Ho₂CoGe₂ (C2/m, no. 12) by DFT (r2SCAN) → ρλ figure of merit along the worst transport axis 70.7 ×10⁻¹⁶ Ω m²
La₃RhSn (Amm2, no. 38) by DFT (r2SCAN) → ρλ figure of merit along the worst transport axis 70.6 ×10⁻¹⁶ Ω m², spin polarization of the current 4 %
Y₄N₃ (R3̄m, no. 166) by r²SCAN+rVV10 → ρλ figure of merit along the worst transport axis 138 ×10⁻¹⁶ Ω m²
ScCuAl₄ (Cmcm, no. 63) by DFT (r2SCAN) → ρλ figure of merit along the worst transport axis 22.7 ×10⁻¹⁶ Ω m²
LaPdPt₂Ga₂ (P3̄m1, no. 164) by DFT (r2SCAN) → ρλ figure of merit along the worst transport axis 37.3 ×10⁻¹⁶ Ω m²
La₂Ni₃PtSb₄ (P4̄m2, no. 115) by DFT (r2SCAN) → ρλ figure of merit along the worst transport axis 32.4 ×10⁻¹⁶ Ω m²
epsilon-Fe₂N by DFT (r2SCAN) → ρλ figure of merit along the worst transport axis 19.9 ×10⁻¹⁶ Ω m², spin polarization of the current -23 %
ScNi2P2 (I4/mmm) by DFT (r2SCAN) → ρλ figure of merit along the worst transport axis 18.1 ×10⁻¹⁶ Ω m²
Fe₂Sc₃B₂N₃ (I4/mmm, no. 139) by DFT (r2SCAN) → ρλ figure of merit along the worst transport axis 41.3 ×10⁻¹⁶ Ω m², spin polarization of the current 28 %
ZrReSi (P-62m) by DFT (r2SCAN) → ρλ figure of merit along the worst transport axis 63.2 ×10⁻¹⁶ Ω m²
Sr₇Al₄Sn₉ (Fmm2, no. 42) by DFT (r2SCAN) → ρλ figure of merit along the worst transport axis 106 ×10⁻¹⁶ Ω m²
CaPt₂Al₂ (P4/nmm, no. 129) by DFT (r2SCAN) → ρλ figure of merit along the worst transport axis 23.7 ×10⁻¹⁶ Ω m²
AcAmB12 (P4/mmm) by DFT (r2SCAN) → ρλ figure of merit along the worst transport axis 39.0 ×10⁻¹⁶ Ω m²
TaRhAu2 (Pmma) by DFT (r2SCAN) → ρλ figure of merit along the worst transport axis 126 ×10⁻¹⁶ Ω m²
Zr2Pd9Te (P4/mmm) by DFT (r2SCAN) → ρλ figure of merit along the worst transport axis 46.5 ×10⁻¹⁶ Ω m²
Rh₄AuIn₅ (P4/mmm, no. 123) by DFT (r2SCAN) → ρλ figure of merit along the worst transport axis 17.1 ×10⁻¹⁶ Ω m²
Nb₆Mo₃Rh (P2₁/m, no. 11) by DFT (r2SCAN) → ρλ figure of merit along the worst transport axis 13.8 ×10⁻¹⁶ Ω m²
SrPd₈Cu₄ (I4/mmm, no. 139) by DFT (r2SCAN) → ρλ figure of merit along the worst transport axis 17.2 ×10⁻¹⁶ Ω m²
LuRu₂Si₂ (I4/mmm, no. 139) by DFT (r2SCAN) → ρλ figure of merit along the worst transport axis 15.5 ×10⁻¹⁶ Ω m²
HoIrSn (P6̄2m, no. 189) by DFT (r2SCAN) → ρλ figure of merit along the worst transport axis 26.1 ×10⁻¹⁶ Ω m²
AgTeSe₂ (Pmn2₁, no. 31) by r²SCAN+rVV10 → ρλ figure of merit along the worst transport axis 259 ×10⁻¹⁶ Ω m²
SrCaCuTe₃ (Cmcm, no. 63) by r²SCAN+rVV10 → ρλ figure of merit along the worst transport axis 92.2 ×10⁻¹⁶ Ω m²
CaRh₂Ge₂ (P4/nmm, no. 129) by DFT (r2SCAN) → ρλ figure of merit along the worst transport axis 51.6 ×10⁻¹⁶ Ω m²
NaAgRhF₆ (P4₂nm, no. 102) by DFT (r2SCAN) → ρλ figure of merit along the worst transport axis 267 ×10⁻¹⁶ Ω m², spin polarization of the current -100 %
Ti₅FeRu₄ (P4/mmm, no. 123) by DFT (r2SCAN) → ρλ figure of merit along the worst transport axis 39.4 ×10⁻¹⁶ Ω m²
FeNiZn₂ (P4/mmm, no. 123) by DFT (r2SCAN) → ρλ figure of merit along the worst transport axis 11.2 ×10⁻¹⁶ Ω m², spin polarization of the current 56 %
CaAlGe (Pnma, no. 62) by DFT (r2SCAN) → ρλ figure of merit along the worst transport axis 53.2 ×10⁻¹⁶ Ω m²
Y₃Fe₂Sn₄ (P1̄, no. 2) by DFT (r2SCAN) → ρλ figure of merit along the worst transport axis 56.5 ×10⁻¹⁶ Ω m²
V₆Ga₂P (P6̄2m, no. 189) by DFT (r2SCAN) → ρλ figure of merit along the worst transport axis 28.2 ×10⁻¹⁶ Ω m²
Y₅Ge₃O (P6₃/mcm, no. 193) by DFT (r2SCAN) → ρλ figure of merit along the worst transport axis 57.8 ×10⁻¹⁶ Ω m²
RhAgSn₄ (I4/mcm, no. 140) by DFT (r2SCAN) → ρλ figure of merit along the worst transport axis 34.5 ×10⁻¹⁶ Ω m²
V4W4Mo (I4/mmm) by DFT (r2SCAN) → ρλ figure of merit along the worst transport axis 8.80 ×10⁻¹⁶ Ω m²